First-principles data

a-InGaZnO$_{4}$ at a low density of 5.24 g/cm³, O atom (bonded to 2 In and 1 Zn; 3.31 Å from the defect) at an O vacancy (charge 0; the missing O was bonded to 1 Ga and 2 Zn; nearest metals Ga at 1.4 Å, Zn at 1.6 Å, Zn at 2.4 Å, Zn at 3.2 Å and In at 3.5 Å) by LAK on r2SCAN geometries (remark: such values missed their lab check; a learned potential made the glass) → quadrupole coupling C_Q of ¹⁷O 5.15 MHz